ωB97M-V//ωB97X-D3(BJ) predicts that the gas-phase dissociation In(allyl)2⁻ → In(allyl) + allyl⁻ (remark: not checked against measurements; a structure keeps a stray imaginary mode) has a ΔE_diss(0 K) of 1.67 eV.

r2SCAN+rVV10//rev-vdW-DF2 predicts that the NH2 adsorbate on the Ru(0001) slab with a pre-existing adlayer of 1.3 Cp rings/nm² (in-plane cell area 1.59 nm²) (remark: the same calculation in rev-vdW-DF2 missed its lab check on clean surfaces) has a formation energy referenced to gas-phase NH3 and H2 of -0.77 eV.

HISS predicts that F_O in amorphous In-Ga-Zn-O (In:Ga:Zn = 4:2:3) (O site originally coordinated by Zn (2.08 Å) and three In (2.11, 2.18, 2.21 Å), E_F at the CBM, referenced to ½F2 and ½O2) (remark: a learned potential made the glass; not checked against measurements; one site in one model) has a charged-state formation energy (q = +1) of -0.82 eV and a charged-state formation energy (q = -1) of 0.65 eV.

CCSD(T)//ωB97X-D3(BJ) gives the dissociation of WOS into WS and O in the gas phase (remark: not checked against measurements; some of this molecule's thresholds have a large triples correction; a ground state's spin is unsure) an energy required to break the bond at T = 0 K of 6.95 eV.

HSE06-D3(BJ)//r2SCAN+rVV10 with a ωB97M-V cluster correction predicts that the etch step (*CH2)(*O)2SiF + HF(g) + NH3(g) → (*CH2)(*O)SiF2 + *OH + NH3(g) (HF breaking the Si-O back bond, with NH3 as the proton's relay; CH2 in place of one of the site's O neighbours) on (101)-oriented α-cristobalite SiO2 with 4.9 single surface silanol groups per square nanometer (simulation cell of 1.63 nm²) (remark: r2SCAN+rVV10 missed its lab check on barriers) has a barrier height relative to the separated reactants of -0.35 eV and an activation energy E_a of the reverse reaction from an intermediate of 0.17 eV.

RPBE//rev-vdW-DF2 gives the formation of Al(CH3CH(CH2)CH3)F* and CH3CH(CH2)CH3* from Al(CH3CH(CH2)CH3)2F* on the Al-terminated (110) facet of γ-phase TiAl (remark: this method puts whole depositions too far uphill) a reaction energy E_rxn, non-interacting separate adsorbates of -0.27 eV.

HSE06-D3(BJ)//r2SCAN+rVV10 gives the reaction Zr* + 4 F* + 3 NH3(g) → Zr vacancy + ZrF(NH2)3(g) + 3 HF(g) at a top Zr atom (originally bonded to 6 F) on (100)-oriented β-ZrF4 surface (surface area of 1.54 nm² per cell) (remark: r2SCAN+rVV10 missed its lab check on which materials etch) a net reaction energy per atom removed of 6.73 eV.

CCSD(T)//ωB97X-D3(BJ) predicts that the process PO2Cl(g) + e⁻ → POCl(g) + O⁺(g) + 2e⁻ (remark: not checked against measurements) has a thermodynamic threshold (T = 0 K) of 18.34 eV.

rev-vdW-DF2//r2SCAN+rVV10 gives the reaction F(g) → F(surface) on bare Cu(110) following fluorine adsorption, 22.3 × 10¹⁴ cm⁻² F added (surface area of 0.72 nm² per cell) (remark: r2SCAN+rVV10 missed its lab check; a rebuilt layer, which a real surface needn't reach) a mean reaction energy between zero coverage and this coverage of -3.74 eV.

r²SCAN gives a freestanding 0.74-nm-thick (111)-oriented thin film of Al1 Ni1 (Pm-3m, #221) (9-atomic-layer slab, Al termination on both surfaces, ordered N overlayer adsorbed on the upper one at a coverage of 7.1 atoms/nm², 300 K, current ∥ [10-1]) (remark: not checked against measurements) a ballistic conductance per unit width for a Fermi level shift of -0.2 eV of 3.45 G₀/nm, a ballistic conductance per unit width for a Fermi level shift of -0.1 eV of 4.19 G₀/nm, a ballistic conductance per unit width for a Fermi level shift of +0.1 eV of 4.75 G₀/nm and a ballistic conductance per unit width for a Fermi level shift of +0.2 eV of 4.27 G₀/nm.

PBEsol + Boltzmann transport with a constant relaxation time predicts that La1 Rh3 Si2 (Imma, #74) (r2SCAN-optimized geometry with lattice parameters c < a < b) (remark: the same calculation in r2SCAN missed its lab check on Hall coefficients for a constant mean free path; so anisotropic that a polycrystal's value can lie far from the mean) has an ordinary Hall coefficient R_0 at 295 K in a weak field parallel to a (negative for electron-like carriers) of 8.27 ×10⁻¹⁰ m³/C, an ordinary low-field Hall coefficient R_H for B ∥ b at 295 K (negative for electrons) of 22.6 ×10⁻¹⁰ m³/C, a normal Hall coefficient at 295 K in a weak magnetic field parallel to c (negative for n-type conduction) of 22.1 ×10⁻¹⁰ m³/C and an ordinary Hall effect (OHE) coefficient averaged over orientations at 295 K (weak field, negative for electrons) of 17.7 ×10⁻¹⁰ m³/C.

LDA gives TiO2 (anatase, 8 f.u.) with 2 of the Ti sites occupied by Sr and 2 of the O sites vacant (lowest-energy configuration in the search, zero-stress geometry, symmetry P-1, a ≤ b along the parent anatase axes, single-domain crystal at constant strain, 0 K) (remark: the same calculation in r2SCAN+rVV10 missed its lab check; the anatase cell is probably only metastable; the anatase cell is partly reconstructed) a smallest eigenvalue of the static dielectric tensor of 11.1, a middle eigenvalue of the static dielectric tensor of 13.9 and a highest principal value of the static permittivity tensor of 16.4.

r2SCAN on HSE06 geometries predicts that an Al-on-La substitution (AlLa) in A-type La2O3 (charge +1, spin 1/2, about Cs symmetry, nucleus: La with 7 O at 2.35 to 2.77 Å, 4.98 Å from the atom with the most spin, mean of 2 alike) has a site spin magnetisation (Voronoi-cell integration) of 0.000 electrons.

r²SCAN predicts that an In atom (bonded to 5 O and 1 H; to 5 O without the defect; 2.11 Å from the defect) at an O vacancy holding two H (charge 0; as two H on metals; the missing O was bonded to 3 In and 1 Ga; nearest metals Ga at 1.9 Å, In at 2.3 Å, In at 2.4 Å, In at 2.8 Å and In at 3.6 Å) in InGaZnO4 in a low-density amorphous state at 5.53 g/cm³ (remark: not checked against measurements; a learned potential made the glass; includes a lasting rearrangement of the glass; with the core hole its sign may differ) has an In 1s binding energy shift in the initial-state approximation, relative to the In mean in the pristine film of -0.19 eV and an initial-state In 1s core-level binding energy shift relative to the same atom in the defect-free structure of 0.06 eV.

ωB97X-D3(BJ) gives the product complex of the gas-phase ligand exchange MoOF4 + Si2H6 → MoH(O)F3 + SiH3SiH2F (singlet) an entropy with respect to the infinitely separated reactants (298 K, 1 bar) of -135.6 J/(mol K) and a Hirshfeld group charge Q of the atoms originating from the first reactant of -0.13 e.

HSE06 predicts that F on O's site next to interstitial H in cubic Sc2O3 (Ia-3) (in its lowest form at each charge) (remark: not checked against measurements) has a V_rel (q = 0) of 4.4 Å³, a minimum dE_f/dε over defect orientations for biaxial tensile strain in the (001) plane, charge state 0 of -64 meV/%, an upper bound over defect orientations of the formation energy change per unit tensile biaxial strain in the (001) plane, defect charge 0 of -48 meV/%, a dE_f/dε for uniaxial stress ∥ [110] (ε > 0 in tension, q = 0, min. over orientations) of -38 meV/% and a strain derivative of the defect formation energy for uniaxial stress along [110] (tensile strain positive), charge state 0, maximum over defect orientations of -5 meV/%.